{"formula": "P42/mnm V8N(110) on I4/m Ti5Te4(110)", "xc": "r2SCAN+rVV10", "work of separation [J/m²]": 2.14, "shortest distance across [Å]": 2.56, "contact potential [eV]": 0.01}
{"formula": "rhombohedral GaGeTe(0001)/orthorhombic BaTiO3(100)", "xc": "r2SCAN+rVV10", "work of separation [J/m²]": 0.35, "shortest distance across [Å]": 3.26, "interface dipole [eV]": -0.27}
{"formula": "Im-3m Ta(110) on I41/amd TiO2(101)", "xc": "r2SCAN+rVV10", "remark": "this method failed a lab check: work of separation", "work of separation [J/m²]": 2.29}
{"formula": "cubic PbTiO3(100)/tetragonal BaTiO3(100)", "xc": "r2SCAN+rVV10", "work of separation [J/m²]": 2.62, "shortest distance across [Å]": 1.99, "interface dipole [eV]": 3.10}
{"formula": "cubic NdSb(100)/tetragonal Ba2ZrO4(001)", "xc": "r2SCAN+rVV10", "remark": "this method failed a lab check: work of separation", "work of separation [J/m²]": 0.61}
{"formula": "CaWO4(001) (scheelite structure) with a Ni(001) overlayer", "xc": "r2SCAN+rVV10", "remark": "this method failed a lab check: a work of adhesion's change between two substrates", "work of separation [J/m²]": 1.21, "work of adhesion (at most twice the metal's surface energy) [J/m²]": 1.21, "contact angle [degrees]": 126}
{"formula": "TiSi2(001) [Fddd]/cubic Rb2PbCl6(111)", "xc": "r2SCAN+rVV10", "remark": "this method failed a lab check: work of separation", "work of separation [J/m²]": 1.90}
{"formula": "tetragonal CdSnAs2(101)/monoclinic Al2O3(100)", "xc": "r2SCAN+rVV10", "work of separation [J/m²]": 0.22, "shortest distance across [Å]": 2.70, "interface dipole [eV]": -0.07}